At the DFT (PBE) level, ordered In$_{0.875}$Al$_{0.125}$P in P$\bar{4}$2m shows a hole mass (harmonic mean over directions) of 0.147 m_e.